First-principles data

When one impact of a neutral 25 eV H atom on bare Ru(0001) slab (incident along the normal, on a line that passes 0.77 Å from Ru at the top and 1.30 Å from Ru 2.0 Å below the top, slab at 0 K, depths below the host's highest atom, negative above it) is calculated with r2SCAN molecular dynamics (remark: one trajectory, not a mean; leaves out the loss to the electrons, which may be larger), the E_kin of the projectile at 0.1 fs is 25.47 eV, the E_kin of the projectile at 1 fs is 26.67 eV, the E_kin of the projectile at 1.9 fs is 27.56 eV, the E_kin of the projectile at 2.8 fs is 23.24 eV, the E_kin of the projectile at 3.8 fs is 19.21 eV and the E_kin of the projectile at 4.8 fs is 25.92 eV. We ran DFT (r2SCAN) on a W atom (bonded to 1 H at 1.81 Å and 8 W at 2.64 to 3.33 Å; bonded to the added H; in the electrode's outer plane that the polarization points away from) at interstitial H (1.5 Å into the orthorhombic Hf0.5Zr0.5O2 from the electrode's outer plane that the polarization points away from) in a stack of orthorhombic Hf₀.₅Zr₀.₅O₂ film between (001)-oriented tungsten electrodes (remark: one small model of the interface) and found that its W Bader charge (ground state) is -0.02 e. We ran HISS on a carbon antisite on the silicon site complexed with a fluorine interstitial defect in 4H-silicon carbide (on the hexagonal site of Si, net spin 0 μB at charge +1 and 1 μB at charge 0) (remark: one charge is never the lowest (negative U); this method missed its lab check) and found that its (+1/0) thermodynamic transition level above the valence band edge is 2.09 eV and its donor ionization energy (+1/0) is 1.59 eV. When the reaction CHCCHC* → 2 CHC* on Ni/Si-terminated NiSi(010) (axes b < a < c) is calculated with RPBE//rev-vdW-DF2 (remark: not checked against measurements; the surface itself rearranges), the surface reaction energy ΔE, each adsorbate in its own cell is 0.39 eV. When substitutional gallium complexed with substitutional sulfur in silicon (charge 0, spin 1/2, about C3v symmetry, nucleus: S with 3 Si at 2.39 to 2.40 Å and 1 Ga at 2.59 Å, part of the defect, 2.39 Å from the atom with the most spin) is calculated with hybrid DFT (HSE06) (remark: probably depends on the cell's size), the e²Qq/h of ³³S is 13.6 MHz, the EFG asymmetry parameter η is 0.00, the Voronoi spin population of the atom is 0.045 electrons, the s-orbital spin population in the atom's PAW sphere is 0.043 electrons, the l = 1 component of the spin population in the atom's PAW sphere is -0.009 electrons and the atomic d spin population ρ_d (PAW sphere) is 0.002 electrons. We ran HSE06 on r2SCAN geometries on an O atom (bonded to 4 Zn; 2.91 Å from the defect) at interstitial H (charge -1; as H on metal; nearest metals Zn at 1.7 Å, Zn at 1.8 Å, Zn at 2.3 Å, Zn at 2.4 Å and Zn at 2.7 Å) in amorphous Ga-Zn mixed oxide with a molar Ga-to-Zn ratio of 1:1 (remark: such values missed their lab check; a learned potential made the glass; usually not the lowest form at this charge; includes a lasting rearrangement of the glass) and found that its ¹⁷O quadrupolar coupling constant C_Q is 2.11 MHz. When one CH4 molecule in As₂Se₃ (amorphous) (at one cell's bottleneck, centred 2.14 Å from the nearest atom of the undisturbed glass, closest contact H to As 2.55 Å, at the transition state) is calculated with r2SCAN+rVV10 (remark: a learned potential made the glass; one of the path's saddles is unconfirmed, so the barrier may be too low; a lower path may be missing), the 13th highest harmonic frequency of the guest (host atoms fixed) is 210 1/cm and the 14th highest harmonic frequency of the guest (host atoms fixed) is 180 1/cm. We ran r2SCAN ΔSCF on a Zn atom (neighbours O at 1.92, 1.95 and 2.08 Å; H at 1.62 Å; nearest metal In at 2.83 Å; 1.62 Å from the defect) at an O vacancy holding one H (charge -1; as H on metal; the missing O was bonded to 3 In and 1 Zn; nearest metals In at 1.8 Å, In at 2.2 Å, Zn at 2.2 Å, In at 2.3 Å and Zn at 3.7 Å) in amorphous mixed oxide of indium, gallium and zinc in the atomic proportions 2:1:2 (remark: not checked against measurements; a learned potential made the glass; it may ionize in a larger cell; metals trap two of the electrons, and in HSE06 such forms are almost never as stable as charge +1; without the cell's charged background, about 0.2 eV higher per unit of positive charge) and found that its Zn 2p core-level shift (CLS) from the mean Zn binding energy in the pristine film is 0.19 eV.